With r2SCAN ΔSCF on r2SCAN+rVV10 geometries, we obtain for a C atom (in C2H6Si; bonded to 3 H and Si; one of 2 alike) of reacted SiMe3Cl (split into C2H6Si (on Rh), CH3 (on Rh) and Cl (on Rh)) on clean (111) surface of rhodium (coverage 1.01 per nm²) (remark: not checked against measurements; other products may be lower) a binding-energy shift ΔEB of the C 1s level from that of C bound to 3 H and Si in gaseous (CH3)3SiCl after addition of the adsorbate-free surface's work function φ of -1.49 eV, an initial-state part of the C 1s shift (relative to C bonded to 3 H and Si in gaseous SiMe3Cl, after adding the adsorbate-free surface's work function) of 0.78 eV and a final-state (screening) part of the C 1s shift (relative to C bonded to 3 H and Si in gaseous SiMe3Cl, after adding the adsorbate-free surface's work function) of -2.27 eV.